Relaxed structures from a DFT study of these cases:
- a 2-atom Sb cluster on bare NiAl(110)
- a single Sb adatom on bare NiAl(110)
- a 3-atom Sb cluster on bare NiAl(110)
- a 4-atom Sb cluster on bare NiAl(110)

They can include metastable forms and reference structures, such as a clean host or a free molecule. Learned potentials proposed many of the starting structures, and made any amorphous part.

A slab (Al32Ni32Sb), relaxed in r2SCAN+rVV10 with the first 32 atoms held:
65
Lattice="11.4299 0 0 -5.7149 8.0822 0 0 0 24.6" pbc="T T F"
Al 1.429 0 2
Al 4.286 0 2
Al 7.144 0 2
Al 10.001 0 2
Ni 0 2.021 2
Ni 2.858 2.021 2
Ni 5.715 2.021 2
Ni 8.572 2.021 2
Al -1.429 4.041 2
Al 1.429 4.041 2
Al 4.286 4.041 2
Al 7.144 4.041 2
Ni -2.858 6.062 2
Ni 0 6.062 2
Ni 2.858 6.062 2
Ni 5.715 6.062 2
Ni 0 0 4.021
Ni 2.858 0 4.021
Ni 5.715 0 4.021
Ni 8.572 0 4.021
Al -1.429 2.021 4.021
Al 1.429 2.021 4.021
Al 4.286 2.021 4.021
Al 7.144 2.021 4.021
Ni -2.858 4.041 4.021
Ni 0 4.041 4.021
Ni 2.858 4.041 4.021
Ni 5.715 4.041 4.021
Al -4.286 6.062 4.021
Al -1.429 6.062 4.021
Al 1.429 6.062 4.021
Al 4.286 6.062 4.021
Al 1.429 0.001 6.033
Al 4.286 0 6.023
Al 7.144 0 6.033
Al 10.001 0 6.024
Ni 0.007 2.022 6.029
Ni 2.852 2.022 6.027
Ni 5.718 2.019 6.015
Ni 8.568 2.02 6.011
Al -1.432 4.041 6.032
Al 4.29 4.041 6.032
Al 7.144 4.042 6.029
Ni -2.861 6.064 6.015
Ni 0.006 6.06 6.027
Ni 2.85 6.061 6.029
Ni 5.72 6.063 6.011
Al 1.429 4.041 6.061
Ni 5.705 0.012 7.927
Ni 8.584 0.012 7.931
Ni 5.737 4.043 7.935
Ni 8.55 4.04 7.935
Ni -2.847 8.071 7.927
Ni 5.703 8.071 7.931
Ni -0.055 4.042 7.988
Ni 2.912 4.041 7.988
Al 4.289 2.014 8.13
Al 7.142 2.019 8.142
Al 9.997 2.016 8.128
Al -4.285 6.064 8.142
Al -1.431 6.069 8.13
Al 4.29 6.067 8.128
Al 1.432 1.966 8.165
Al 1.426 6.116 8.166
Sb 1.429 4.041 10.054

A slab (Al32Ni32Sb), relaxed in RPBE with the first 32 atoms held:
65
Lattice="11.4299 0 0 -5.7149 8.0822 0 0 0 24.6" pbc="T T F"
Al 1.429 0 2
Al 4.286 0 2
Al 7.144 0 2
Al 10.001 0 2
Ni 0 2.021 2
Ni 2.858 2.021 2
Ni 5.715 2.021 2
Ni 8.572 2.021 2
Al -1.429 4.041 2
Al 1.429 4.041 2
Al 4.286 4.041 2
Al 7.144 4.041 2
Ni -2.858 6.062 2
Ni 0 6.062 2
Ni 2.858 6.062 2
Ni 5.715 6.062 2
Ni 0 0 4.021
Ni 2.858 0 4.021
Ni 5.715 0 4.021
Ni 8.572 0 4.021
Al -1.429 2.021 4.021
Al 1.429 2.021 4.021
Al 4.286 2.021 4.021
Al 7.144 2.021 4.021
Ni -2.858 4.041 4.021
Ni 0 4.041 4.021
Ni 2.858 4.041 4.021
Ni 5.715 4.041 4.021
Al -4.286 6.062 4.021
Al -1.429 6.062 4.021
Al 1.429 6.062 4.021
Al 4.286 6.062 4.021
Al 1.429 0.001 6.111
Al 4.286 0 6.103
Al 7.144 -0.001 6.111
Al 10.001 0 6.103
Ni 0.007 2.023 6.095
Ni 2.851 2.023 6.095
Ni 5.719 2.019 6.078
Ni 8.568 2.019 6.076
Al -1.431 4.041 6.113
Al 1.429 4.041 6.14
Al 4.289 4.041 6.113
Al 7.144 4.042 6.112
Ni -2.861 6.064 6.078
Ni 0.007 6.059 6.094
Ni 2.851 6.059 6.095
Ni 5.719 6.064 6.076
Ni 5.707 0.012 8.079
Ni 8.582 0.011 8.08
Ni -0.051 4.042 8.144
Ni 2.909 4.041 8.144
Ni 5.734 4.042 8.089
Ni 8.553 4.041 8.089
Ni -2.849 8.071 8.079
Ni 5.705 8.071 8.08
Al 1.43 1.969 8.319
Al 4.29 2.014 8.279
Al 7.144 2.021 8.294
Al 9.997 2.014 8.279
Al -4.286 6.062 8.293
Al -1.433 6.069 8.279
Al 1.428 6.114 8.319
Al 4.291 6.069 8.279
Sb 1.429 4.041 10.267

A slab (Al32Ni32Sb2), relaxed in r2SCAN+rVV10 with the first 32 atoms held:
66
Lattice="11.4299 0 0 -5.7149 8.0822 0 0 0 24.6" pbc="T T F"
Al 1.429 0 2
Al 4.286 0 2
Al 7.144 0 2
Al 10.001 0 2
Ni 0 2.021 2
Ni 2.858 2.021 2
Ni 5.715 2.021 2
Ni 8.572 2.021 2
Al -1.429 4.041 2
Al 1.429 4.041 2
Al 4.286 4.041 2
Al 7.144 4.041 2
Ni -2.858 6.062 2
Ni 0 6.062 2
Ni 2.858 6.062 2
Ni 5.715 6.062 2
Ni 0 0 4.021
Ni 2.858 0 4.021
Ni 5.715 0 4.021
Ni 8.572 0 4.021
Al -1.429 2.021 4.021
Al 1.429 2.021 4.021
Al 4.286 2.021 4.021
Al 7.144 2.021 4.021
Ni -2.858 4.041 4.021
Ni 0 4.041 4.021
Ni 2.858 4.041 4.021
Ni 5.715 4.041 4.021
Al -4.286 6.062 4.021
Al -1.429 6.062 4.021
Al 1.429 6.062 4.021
Al 4.286 6.062 4.021
Al 1.426 0 6.049
Al 4.289 0 6.049
Al 7.151 0 6.022
Al 9.994 0 6.022
Ni 0.004 2.021 6.022
Ni 5.711 2.021 6.023
Ni 8.572 2.029 6.003
Al -1.431 4.045 6.021
Al 1.431 4.037 6.021
Al 4.285 4.038 6.021
Al 7.145 4.045 6.021
Ni -0.004 6.062 6.022
Ni 2.857 6.054 6.003
Ni 5.719 6.062 6.022
Ni 2.858 2.009 6.054
Ni -2.858 6.074 6.054
Ni 8.572 0 7.929
Ni 0 4.041 7.913
Ni 5.715 4.041 7.914
Ni 8.573 4.031 7.922
Ni 2.857 4.051 7.922
Ni 2.857 0 8.003
Ni 11.364 0.003 7.964
Ni 0.066 8.079 7.964
Al 7.156 2.031 8.114
Al 9.988 2.032 8.115
Al 1.442 6.05 8.114
Al 4.274 6.051 8.114
Al 1.412 2.072 8.159
Al 4.303 2.073 8.16
Al -1.412 6.011 8.159
Al 7.127 6.01 8.16
Sb 4.413 0.007 10.11
Sb -4.413 8.077 10.11

A slab (Al32Ni32Sb2, net moment 1.6 μB), relaxed in r2SCAN+rVV10 with the first 32 atoms held:
66
Lattice="11.4299 0 0 -5.7149 8.0822 0 0 0 24.6" pbc="T T F"
Al 1.429 0 2
Al 4.286 0 2
Al 7.144 0 2
Al 10.001 0 2
Ni 0 2.021 2
Ni 2.858 2.021 2
Ni 5.715 2.021 2
Ni 8.572 2.021 2
Al -1.429 4.041 2
Al 1.429 4.041 2
Al 4.286 4.041 2
Al 7.144 4.041 2
Ni -2.858 6.062 2
Ni 0 6.062 2
Ni 2.858 6.062 2
Ni 5.715 6.062 2
Ni 0 0 4.021
Ni 2.858 0 4.021
Ni 5.715 0 4.021
Ni 8.572 0 4.021
Al -1.429 2.021 4.021
Al 1.429 2.021 4.021
Al 4.286 2.021 4.021
Al 7.144 2.021 4.021
Ni -2.858 4.041 4.021
Ni 0 4.041 4.021
Ni 2.858 4.041 4.021
Ni 5.715 4.041 4.021
Al -4.286 6.062 4.021
Al -1.429 6.062 4.021
Al 1.429 6.062 4.021
Al 4.286 6.062 4.021
Al 4.295 0 6.037
Al 7.144 0 6.029
Al 9.992 0 6.037
Ni 0.001 2.01 6.036
Ni 2.856 2.01 6.036
Ni 5.721 2.024 6.008
Ni 8.566 2.024 6.008
Al -1.429 4.041 6.02
Al 1.429 4.041 6.028
Al 4.286 4.041 6.02
Al 7.144 4.042 6.028
Ni -2.859 6.073 6.036
Ni 0.006 6.059 6.008
Ni 2.851 6.059 6.009
Ni 5.716 6.073 6.036
Al 1.429 0 6.057
Ni 5.744 0 7.939
Ni 8.543 0 7.938
Ni -2.843 4.029 7.926
Ni 5.701 4.029 7.926
Ni -0.014 4.054 7.926
Ni 2.872 4.054 7.926
Ni 2.924 0 7.993
Ni 11.364 0 7.993
Al 4.305 2.031 8.123
Al 7.144 2.025 8.141
Al 9.983 2.031 8.123
Al 1.429 2.102 8.116
Al 7.144 5.981 8.116
Al -1.41 6.052 8.123
Al 1.429 6.058 8.141
Al 4.268 6.052 8.123
Sb 1.429 0.001 10.013
Sb -4.287 8.077 12.658

A slab (Al32Ni32Sb2), relaxed in RPBE with the first 32 atoms held:
66
Lattice="11.4299 0 0 -5.7149 8.0822 0 0 0 24.6" pbc="T T F"
Al 1.429 0 2
Al 4.286 0 2
Al 7.144 0 2
Al 10.001 0 2
Ni 0 2.021 2
Ni 2.858 2.021 2
Ni 5.715 2.021 2
Ni 8.572 2.021 2
Al -1.429 4.041 2
Al 1.429 4.041 2
Al 4.286 4.041 2
Al 7.144 4.041 2
Ni -2.858 6.062 2
Ni 0 6.062 2
Ni 2.858 6.062 2
Ni 5.715 6.062 2
Ni 0 0 4.021
Ni 2.858 0 4.021
Ni 5.715 0 4.021
Ni 8.572 0 4.021
Al -1.429 2.021 4.021
Al 1.429 2.021 4.021
Al 4.286 2.021 4.021
Al 7.144 2.021 4.021
Ni -2.858 4.041 4.021
Ni 0 4.041 4.021
Ni 2.858 4.041 4.021
Ni 5.715 4.041 4.021
Al -4.286 6.062 4.021
Al -1.429 6.062 4.021
Al 1.429 6.062 4.021
Al 4.286 6.062 4.021
Al 1.426 0 6.126
Al 4.289 0 6.126
Al 7.15 0 6.101
Al 9.994 0 6.101
Ni 0.003 2.02 6.094
Ni 2.858 2.008 6.132
Ni 5.711 2.02 6.094
Ni 8.572 2.03 6.068
Al -1.43 4.046 6.096
Al 1.43 4.037 6.096
Al 4.285 4.037 6.097
Al 7.145 4.046 6.097
Ni -2.858 6.075 6.132
Ni -0.003 6.063 6.094
Ni 2.857 6.052 6.068
Ni 5.719 6.063 6.094
Ni 8.573 0 8.08
Ni 11.367 0.002 8.113
Ni 0 4.041 8.059
Ni 2.857 4.048 8.07
Ni 5.715 4.041 8.059
Ni 8.573 4.035 8.07
Ni 0.063 8.081 8.113
Ni 2.857 0 8.157
Al 7.157 2.033 8.265
Al 9.987 2.034 8.266
Al 1.412 2.07 8.321
Al 4.303 2.07 8.321
Al -1.412 6.013 8.321
Al 1.443 6.049 8.266
Al 4.273 6.05 8.265
Al 7.127 6.013 8.321
Sb 4.423 0.005 10.331
Sb -4.424 8.079 10.331

A slab (Al32Ni32Sb2, net moment 0.8 μB), relaxed in RPBE with the first 32 atoms held:
66
Lattice="11.4299 0 0 -5.7149 8.0822 0 0 0 24.6" pbc="T T F"
Al 1.429 0 2
Al 4.286 0 2
Al 7.144 0 2
Al 10.001 0 2
Ni 0 2.021 2
Ni 2.858 2.021 2
Ni 5.715 2.021 2
Ni 8.572 2.021 2
Al -1.429 4.041 2
Al 1.429 4.041 2
Al 4.286 4.041 2
Al 7.144 4.041 2
Ni -2.858 6.062 2
Ni 0 6.062 2
Ni 2.858 6.062 2
Ni 5.715 6.062 2
Ni 0 0 4.021
Ni 2.858 0 4.021
Ni 5.715 0 4.021
Ni 8.572 0 4.021
Al -1.429 2.021 4.021
Al 1.429 2.021 4.021
Al 4.286 2.021 4.021
Al 7.144 2.021 4.021
Ni -2.858 4.041 4.021
Ni 0 4.041 4.021
Ni 2.858 4.041 4.021
Ni 5.715 4.041 4.021
Al -4.286 6.062 4.021
Al -1.429 6.062 4.021
Al 1.429 6.062 4.021
Al 4.286 6.062 4.021
Al 1.429 0 6.134
Al 4.29 0 6.127
Al 7.144 0 6.118
Al 9.997 0 6.127
Ni 0.001 2.009 6.103
Ni 2.857 2.009 6.103
Ni 5.718 2.022 6.074
Ni 8.57 2.022 6.074
Al -1.429 4.041 6.098
Al 1.429 4.042 6.104
Al 4.286 4.041 6.099
Al 7.144 4.041 6.104
Ni -2.858 6.074 6.103
Ni 0.003 6.061 6.074
Ni 2.855 6.061 6.074
Ni 5.715 6.074 6.103
Ni 5.736 0 8.102
Ni 8.551 0 8.102
Ni -2.844 4.027 8.077
Ni 5.701 4.027 8.077
Ni -0.014 4.056 8.077
Ni 2.871 4.056 8.077
Ni 2.889 0 8.165
Ni 11.398 0 8.165
Al 1.429 2.097 8.247
Al 7.144 5.986 8.247
Al 4.298 2.028 8.279
Al 7.144 2.024 8.296
Al 9.989 2.028 8.279
Al -1.417 6.055 8.279
Al 1.429 6.058 8.296
Al 4.274 6.055 8.279
Sb 1.429 0.001 10.304
Sb -4.287 8.077 12.933

A slab (Al32Ni32Sb3), relaxed in r2SCAN+rVV10 with the first 32 atoms held:
67
Lattice="11.4299 0 0 -5.7149 8.0822 0 0 0 24.6" pbc="T T F"
Al 1.429 0 2
Al 4.286 0 2
Al 7.144 0 2
Al 10.001 0 2
Ni 0 2.021 2
Ni 2.858 2.021 2
Ni 5.715 2.021 2
Ni 8.572 2.021 2
Al -1.429 4.041 2
Al 1.429 4.041 2
Al 4.286 4.041 2
Al 7.144 4.041 2
Ni -2.858 6.062 2
Ni 0 6.062 2
Ni 2.858 6.062 2
Ni 5.715 6.062 2
Ni 0 0 4.021
Ni 2.858 0 4.021
Ni 5.715 0 4.021
Ni 8.572 0 4.021
Al -1.429 2.021 4.021
Al 1.429 2.021 4.021
Al 4.286 2.021 4.021
Al 7.144 2.021 4.021
Ni -2.858 4.041 4.021
Ni 0 4.041 4.021
Ni 2.858 4.041 4.021
Ni 5.715 4.041 4.021
Al -4.286 6.062 4.021
Al -1.429 6.062 4.021
Al 1.429 6.062 4.021
Al 4.286 6.062 4.021
Al 4.292 0.007 6.029
Al 7.141 0.003 6.031
Al 9.997 0 6.025
Ni 5.716 2.042 6.037
Ni 8.574 2.007 6.04
Al -1.429 4.038 6.016
Al 1.421 4.036 6.028
Al 4.289 4.041 6.018
Al 7.146 4.04 6.035
Ni -2.855 6.064 6.032
Ni -0.006 6.058 6.012
Ni 2.836 6.056 6.01
Ni 5.745 6.068 6.037
Al 1.432 0.007 6.056
Ni -0.004 2.002 6.064
Ni 2.853 2.039 6.06
Ni -2.835 4.051 7.925
Ni -0.02 4.057 7.929
Ni 0.017 8.072 7.939
Ni 8.552 0.045 7.995
Ni 11.368 0.044 8.02
Ni 2.851 4.015 7.975
Ni 5.714 4.012 8
Al 4.271 6.059 7.969
Ni -2.801 8.061 7.977
Al 4.3 1.975 8.135
Al 7.137 2.03 8.136
Al -1.45 2.083 8.148
Al -1.408 6.054 8.133
Al 1.431 6.059 8.11
Al 1.428 2.06 8.177
Al 7.151 6.019 8.157
Sb 1.523 0.005 10.127
Sb 4.261 4.327 10.081
Sb 4.167 7.719 10.148

A slab (Al32Ni32Sb3), relaxed in r2SCAN+rVV10 with the first 32 atoms held:
67
Lattice="11.4299 0 0 -5.7149 8.0822 0 0 0 24.6" pbc="T T F"
Al 1.429 0 2
Al 4.286 0 2
Al 7.144 0 2
Al 10.001 0 2
Ni 0 2.021 2
Ni 2.858 2.021 2
Ni 5.715 2.021 2
Ni 8.572 2.021 2
Al -1.429 4.041 2
Al 1.429 4.041 2
Al 4.286 4.041 2
Al 7.144 4.041 2
Ni -2.858 6.062 2
Ni 0 6.062 2
Ni 2.858 6.062 2
Ni 5.715 6.062 2
Ni 0 0 4.021
Ni 2.858 0 4.021
Ni 5.715 0 4.021
Ni 8.572 0 4.021
Al -1.429 2.021 4.021
Al 1.429 2.021 4.021
Al 4.286 2.021 4.021
Al 7.144 2.021 4.021
Ni -2.858 4.041 4.021
Ni 0 4.041 4.021
Ni 2.858 4.041 4.021
Ni 5.715 4.041 4.021
Al -4.286 6.062 4.021
Al -1.429 6.062 4.021
Al 1.429 6.062 4.021
Al 4.286 6.062 4.021
Al 1.429 0.005 6.016
Al 4.277 0.005 6.026
Al 10.004 0.001 6.031
Ni 0.003 2.036 6.033
Ni 8.571 2.001 6.035
Al -1.433 4.04 6.028
Al 1.426 4.045 6.026
Al 7.149 4.035 6.027
Ni -2.864 6.066 6.008
Ni -0.016 6.07 6.014
Ni 2.883 6.054 6.039
Ni 5.718 6.059 6.029
Al 1.433 8.08 6.02
Ni 2.854 2.04 6.065
Ni 5.711 2.003 6.054
Al 4.289 4.036 6.051
Ni -2.843 4.052 7.935
Ni -5.692 8.074 7.92
Ni -2.88 8.068 7.927
Ni 5.705 0.025 7.967
Ni 8.581 0.03 7.992
Ni -0.027 3.994 7.987
Ni 2.809 4.004 8.013
Ni 5.769 4.061 7.973
Al 1.415 6.065 7.995
Al 9.995 2.011 8.128
Al 7.154 2.065 8.138
Al -4.268 6.071 8.126
Al -1.427 6.066 8.104
Al 1.409 1.961 8.153
Al 4.29 1.979 8.167
Al 4.292 6.107 8.15
Sb 4.386 4.035 10.12
Sb 1.308 4.343 10.136
Sb 1.407 7.854 10.068

A slab (Al32Ni32Sb3), relaxed in r2SCAN+rVV10 with the first 32 atoms held:
67
Lattice="11.4299 0 0 -5.7149 8.0822 0 0 0 24.6" pbc="T T F"
Al 1.429 0 2
Al 4.286 0 2
Al 7.144 0 2
Al 10.001 0 2
Ni 0 2.021 2
Ni 2.858 2.021 2
Ni 5.715 2.021 2
Ni 8.572 2.021 2
Al -1.429 4.041 2
Al 1.429 4.041 2
Al 4.286 4.041 2
Al 7.144 4.041 2
Ni -2.858 6.062 2
Ni 0 6.062 2
Ni 2.858 6.062 2
Ni 5.715 6.062 2
Ni 0 0 4.021
Ni 2.858 0 4.021
Ni 5.715 0 4.021
Ni 8.572 0 4.021
Al -1.429 2.021 4.021
Al 1.429 2.021 4.021
Al 4.286 2.021 4.021
Al 7.144 2.021 4.021
Ni -2.858 4.041 4.021
Ni 0 4.041 4.021
Ni 2.858 4.041 4.021
Ni 5.715 4.041 4.021
Al -4.286 6.062 4.021
Al -1.429 6.062 4.021
Al 1.429 6.062 4.021
Al 4.286 6.062 4.021
Al 1.429 0.009 6.025
Al 4.292 0.002 6.028
Al 9.997 0.003 6.028
Ni -0.003 2.021 6.014
Ni 2.861 2.02 6.014
Al -1.434 4.039 6.028
Al 1.429 4.033 6.025
Al 4.291 4.039 6.028
Al 7.144 4.046 6.031
Ni -2.858 6.049 6.035
Ni 5.714 6.048 6.037
Ni 0.001 6.075 6.035
Ni 2.858 6.075 6.037
Al 1.429 8.077 6.031
Ni 5.734 2.021 6.053
Ni 8.553 2.021 6.054
Ni -0.011 0.024 7.927
Ni 2.869 0.024 7.928
Ni -0.011 4.018 7.928
Ni 2.868 4.017 7.928
Ni -2.861 4.05 7.992
Ni 5.718 4.049 7.992
Ni 0.004 8.074 7.993
Ni 2.854 8.074 7.991
Al -1.427 2.022 8.123
Al 1.429 2.021 8.141
Al 4.284 2.02 8.123
Al 1.429 5.957 8.083
Al -1.429 6.062 8.119
Al 4.286 6.062 8.12
Al -4.286 6.167 8.083
Al 7.144 2.021 8.173
Sb 7.141 4.234 10.124
Sb 1.43 7.889 10.124
Sb 7.149 2.021 11.766

A slab (Al32Ni32Sb3), relaxed in RPBE with the first 32 atoms held:
67
Lattice="11.4299 0 0 -5.7149 8.0822 0 0 0 24.6" pbc="T T F"
Al 1.429 0 2
Al 4.286 0 2
Al 7.144 0 2
Al 10.001 0 2
Ni 0 2.021 2
Ni 2.858 2.021 2
Ni 5.715 2.021 2
Ni 8.572 2.021 2
Al -1.429 4.041 2
Al 1.429 4.041 2
Al 4.286 4.041 2
Al 7.144 4.041 2
Ni -2.858 6.062 2
Ni 0 6.062 2
Ni 2.858 6.062 2
Ni 5.715 6.062 2
Ni 0 0 4.021
Ni 2.858 0 4.021
Ni 5.715 0 4.021
Ni 8.572 0 4.021
Al -1.429 2.021 4.021
Al 1.429 2.021 4.021
Al 4.286 2.021 4.021
Al 7.144 2.021 4.021
Ni -2.858 4.041 4.021
Ni 0 4.041 4.021
Ni 2.858 4.041 4.021
Ni 5.715 4.041 4.021
Al -4.286 6.062 4.021
Al -1.429 6.062 4.021
Al 1.429 6.062 4.021
Al 4.286 6.062 4.021
Al 1.429 0.006 6.093
Al 4.277 0.006 6.101
Al 10.005 0 6.108
Ni 0.004 2.037 6.103
Ni 2.853 2.042 6.14
Ni 5.712 2.003 6.129
Ni 8.571 1.999 6.104
Al -1.434 4.04 6.106
Al 1.427 4.045 6.106
Al 4.29 4.035 6.128
Al 7.148 4.033 6.105
Ni -2.864 6.066 6.07
Ni -0.014 6.069 6.084
Ni 2.882 6.053 6.112
Ni 5.718 6.057 6.096
Al 1.433 8.079 6.096
Ni 5.703 0.023 8.114
Ni 8.583 0.026 8.144
Ni -0.028 3.998 8.14
Ni -2.843 4.052 8.084
Ni 5.765 4.063 8.123
Al 1.414 6.065 8.14
Ni -5.696 8.073 8.068
Ni -2.877 8.07 8.074
Ni 2.815 4.005 8.174
Al 1.408 1.963 8.31
Al 4.289 1.981 8.327
Al 9.996 2.01 8.279
Al 7.155 2.062 8.291
Al -4.267 6.072 8.276
Al -1.427 6.067 8.253
Al 4.29 6.104 8.309
Sb 4.409 4.034 10.34
Sb 1.403 7.848 10.275
Sb 1.296 4.355 10.351

A slab (Al32Ni32Sb3), relaxed in RPBE with the first 32 atoms held:
67
Lattice="11.4299 0 0 -5.7149 8.0822 0 0 0 24.6" pbc="T T F"
Al 1.429 0 2
Al 4.286 0 2
Al 7.144 0 2
Al 10.001 0 2
Ni 0 2.021 2
Ni 2.858 2.021 2
Ni 5.715 2.021 2
Ni 8.572 2.021 2
Al -1.429 4.041 2
Al 1.429 4.041 2
Al 4.286 4.041 2
Al 7.144 4.041 2
Ni -2.858 6.062 2
Ni 0 6.062 2
Ni 2.858 6.062 2
Ni 5.715 6.062 2
Ni 0 0 4.021
Ni 2.858 0 4.021
Ni 5.715 0 4.021
Ni 8.572 0 4.021
Al -1.429 2.021 4.021
Al 1.429 2.021 4.021
Al 4.286 2.021 4.021
Al 7.144 2.021 4.021
Ni -2.858 4.041 4.021
Ni 0 4.041 4.021
Ni 2.858 4.041 4.021
Ni 5.715 4.041 4.021
Al -4.286 6.062 4.021
Al -1.429 6.062 4.021
Al 1.429 6.062 4.021
Al 4.286 6.062 4.021
Al 1.429 0.007 6.102
Al 4.291 0.003 6.107
Al 9.996 0.003 6.106
Ni -0.005 2.021 6.078
Ni 2.862 2.021 6.078
Ni 5.735 2.021 6.126
Ni 8.552 2.021 6.126
Al -1.434 4.038 6.107
Al 1.429 4.035 6.102
Al 4.291 4.038 6.107
Al 7.144 4.045 6.111
Ni -2.856 6.048 6.101
Ni 5.713 6.048 6.101
Ni -0.001 6.076 6.101
Ni 2.859 6.076 6.101
Al 1.429 8.078 6.111
Ni -0.014 0.025 8.076
Ni 2.872 0.025 8.076
Ni -0.014 4.017 8.076
Ni 2.871 4.017 8.076
Ni -2.864 4.05 8.151
Ni 5.721 4.049 8.151
Al 1.429 5.96 8.216
Al -4.286 6.164 8.216
Ni 0.006 8.074 8.151
Ni 2.851 8.074 8.151
Al -1.429 2.021 8.276
Al 1.429 2.021 8.288
Al 4.287 2.021 8.276
Al 7.144 2.021 8.344
Al -1.429 6.062 8.269
Al 4.286 6.062 8.269
Sb 7.143 4.267 10.349
Sb 1.429 7.857 10.349
Sb 7.148 2.021 12.018

A slab (Al32Ni32Sb4), relaxed in r2SCAN+rVV10 with the first 32 atoms held:
68
Lattice="11.4299 0 0 -5.7149 8.0822 0 0 0 24.6" pbc="T T F"
Al 1.429 0 2
Al 4.286 0 2
Al 7.144 0 2
Al 10.001 0 2
Ni 0 2.021 2
Ni 2.858 2.021 2
Ni 5.715 2.021 2
Ni 8.572 2.021 2
Al -1.429 4.041 2
Al 1.429 4.041 2
Al 4.286 4.041 2
Al 7.144 4.041 2
Ni -2.858 6.062 2
Ni 0 6.062 2
Ni 2.858 6.062 2
Ni 5.715 6.062 2
Ni 0 0 4.021
Ni 2.858 0 4.021
Ni 5.715 0 4.021
Ni 8.572 0 4.021
Al -1.429 2.021 4.021
Al 1.429 2.021 4.021
Al 4.286 2.021 4.021
Al 7.144 2.021 4.021
Ni -2.858 4.041 4.021
Ni 0 4.041 4.021
Ni 2.858 4.041 4.021
Ni 5.715 4.041 4.021
Al -4.286 6.062 4.021
Al -1.429 6.062 4.021
Al 1.429 6.062 4.021
Al 4.286 6.062 4.021
Al 1.428 0.005 6.033
Al 4.29 0.008 6.032
Al 7.139 0.008 6.032
Al 10.002 0.005 6.033
Al -1.425 4.034 6.032
Al 1.425 4.034 6.032
Al 4.287 4.037 6.033
Al 7.143 4.037 6.033
Ni -2.841 6.062 6.008
Ni 0 6.062 6.001
Ni 2.84 6.062 6.008
Ni 5.715 6.062 6.022
Ni 0 1.988 6.061
Ni 2.857 2.021 6.064
Ni 8.572 2.021 6.064
Ni 5.715 2.054 6.061
Ni 0.001 4.057 7.94
Ni 0 8.067 7.94
Ni 2.87 0.027 7.992
Ni 8.56 0.028 7.992
Ni 2.846 4.014 7.992
Ni 8.585 4.014 7.992
Al -4.264 6.062 7.979
Al 4.264 6.062 7.977
Ni 0 0.04 8.065
Al 4.289 1.98 8.138
Al 7.14 1.98 8.138
Al -1.425 2.062 8.137
Al 1.426 2.062 8.139
Ni 5.713 4.002 8.064
Al -1.418 6.062 8.095
Al 1.418 6.062 8.095
Sb 4.171 4.36 10.157
Sb 7.256 4.359 10.156
Sb -4.171 7.768 10.157
Sb 4.174 7.762 10.156

A slab (Al32Ni32Sb4), relaxed in r2SCAN+rVV10 with the first 32 atoms held:
68
Lattice="11.4299 0 0 -5.7149 8.0822 0 0 0 24.6" pbc="T T F"
Al 1.429 0 2
Al 4.286 0 2
Al 7.144 0 2
Al 10.001 0 2
Ni 0 2.021 2
Ni 2.858 2.021 2
Ni 5.715 2.021 2
Ni 8.572 2.021 2
Al -1.429 4.041 2
Al 1.429 4.041 2
Al 4.286 4.041 2
Al 7.144 4.041 2
Ni -2.858 6.062 2
Ni 0 6.062 2
Ni 2.858 6.062 2
Ni 5.715 6.062 2
Ni 0 0 4.021
Ni 2.858 0 4.021
Ni 5.715 0 4.021
Ni 8.572 0 4.021
Al -1.429 2.021 4.021
Al 1.429 2.021 4.021
Al 4.286 2.021 4.021
Al 7.144 2.021 4.021
Ni -2.858 4.041 4.021
Ni 0 4.041 4.021
Ni 2.858 4.041 4.021
Ni 5.715 4.041 4.021
Al -4.286 6.062 4.021
Al -1.429 6.062 4.021
Al 1.429 6.062 4.021
Al 4.286 6.062 4.021
Ni 0 2.021 6.002
Ni 2.833 2.023 6.009
Ni 5.735 2.021 6.037
Ni 8.58 2.02 6.025
Al -1.421 4.047 6.025
Al 4.283 4.046 6.025
Al 7.144 4.046 6.043
Al 1.426 4.051 6.032
Al -4.29 8.073 6.032
Al -1.431 8.078 6.024
Al 1.429 8.079 6.043
Al 4.292 8.077 6.026
Ni 5.718 6.032 6.063
Ni -2.865 6.063 6.063
Ni 0.007 6.094 6.063
Ni 2.851 6.061 6.069
Ni 0.007 0.013 7.939
Ni 0.007 4.029 7.939
Al 4.258 2.022 7.956
Ni -2.817 4.051 7.982
Ni 2.844 4.071 7.995
Ni -2.869 8.05 7.993
Ni 2.896 8.076 7.983
Al -1.405 2.022 8.107
Al 1.419 2.021 8.104
Al 7.171 2.022 8.062
Ni 5.676 4.073 8.05
Al -1.428 6.016 8.122
Al 4.285 6.108 8.125
Ni -0.041 8.053 8.052
Al 1.424 6.031 8.167
Al -4.293 6.095 8.166
Sb 7.247 0.148 10.145
Sb 7.244 3.893 10.143
Sb 4.164 0.371 10.164
Sb 4.16 3.675 10.164
